Computed values

RPA@r2SCAN run on W3PN2 (P-62c) (remark: doubtful: the cell and its end members may not have kept one structure) finished: energy of mixing from WN and WP in the P-6m2 structure = 277.1 meV/atom